Calculated properties

Mg2Cu3P (space group P63/mmc), (10-10) surface, 12.9 Å film by DFT (r2SCAN) => average nearest-neighbor distance 2.525 Å, slab thickness between the outermost nuclei 11.64 Å, shortest nearest-neighbor distance 2.335 Å